Calculated properties

Compound & System & Theory & Remark & Result \\
\hline
ZnO & S substitutional on O, charge +1, spin 1/2, about C1 symmetry, nucleus: Zn with 3 O at 1.95 to 1.96 Å and 1 S at 2.26 Å, 2.26 Å from the atom with the most spin & r2SCAN on HSE06 geometries & this charge is never the stable one; not fully relaxed; probably depends on the cell's size; sensitive to the k-mesh; the isotropic part lacks core polarization & ⁶⁷Zn isotropic hyperfine interaction A_iso -6.01 MHz; axial hyperfine parameter b(⁶⁷Zn) (where A∥ = a + 2b) -0.99 MHz \\
single Sc atom on freestanding 1T-ZrS2 monolayer with two S vacancies at nearest sites on opposite faces & - & HSE06+rVV10 on r2SCAN+rVV10 geometries & the same calculation in r2SCAN+rVV10 missed its lab check; includes a lasting relaxation of the sheet; the empty opening is metastable; a lower state that displaces an atom of the sheet isn't counted & −ΔE_ads at the most stable site, relative to the free atom 4.44 eV; ΔE_min (ref. adatom on pristine sheet) -0.10 eV \\